Simulation summary

Within DFT (PBE), the (110) surface of Ti2GaAl (space group Pmmm) (9.3 Å film) is found to have a ⟨d_NN⟩ of 2.778 Å, a z_max − z_min of the slab's atomic positions of 7.169 Å and a minimum atomic pair distance r_min of 2.758 Å. Within DFT (PBEsol), Fe2PtNi(110) (space group #47) (t_film = 8.5 Å) is found to have a ⟨d_NN⟩ of 2.471 Å, a z_max − z_min of the slab's atomic positions of 6.389 Å and a minimum atomic pair distance r_min of 2.421 Å.